Task: estimate the r²SCAN+rVV10 result for TlHoTe2 [R-3m].
Answer: basal-plane hole effective mass 0.27 mₑ and mh* along c 0.15 mₑ

Q: What does r²SCAN+U give for Mg2VO3 (magnesium vanadium oxide) [No. 164]?
A: The basal-plane hole effective mass is 4.4 mₑ.

Task: estimate the r²SCAN+rVV10 result for PuTeBr [No. 63].
Answer: mh* along c 0.28 mₑ and mh* along a 2.2 mₑ

Task: estimate the r²SCAN result for SrRh2(SeO3)4 [No. 10].
Answer: hole effective mass along b 1.3 mₑ, m*h (∥ [101]) 14 mₑ and m*h (∥ [10−1]) 19 mₑ